H-transfer step from adsorbed CH$_{3}$C(CH)(CH$_{3}$)NH$_{2}$ to the Ru(0001) surface, CH$_{3}$C(CH)(CH$_{3}$)NH$_{2}$* → CH$_{3}$C(C)(CH$_{3}$)NH$_{2}$* + H* | r2SCAN+rVV10//rev-vdW-DF2 (remark: not checked against measurements) | reaction energy (each species adsorbed separately) -0.64 eV
H-transfer step from adsorbed CH$_{2}$NH to the Mo(321) surface, CH$_{2}$NH* → CH$_{2}$N* + H* | optB88-vdW//rev-vdW-DF2 (remark: not checked against measurements) | reaction energy (each species adsorbed separately) -0.83 eV